DFT results

formula  system  functional  remark  activation energy from the adsorbed state [eV]  transition-state energy relative to the separated reactants [eV]  reverse activation energy relative to the adsorbed products [eV]  effective activation barrier E_eff (maximum height of any state above any preceding state, desorption included) [eV]
(101) face of α-cristobalite (SiO2) bearing 4.9 single silanols (≡Si–OH) per square nanometre  reaction O-H* + SiHMe3 → O-SiMe3* + H2 (first ligand exchange), cell area 1.63 nm²  HSE06-D3(BJ)//r2SCAN+rVV10  r2SCAN+rVV10 missed its lab check on barriers  1.72  1.22  2.65  1.72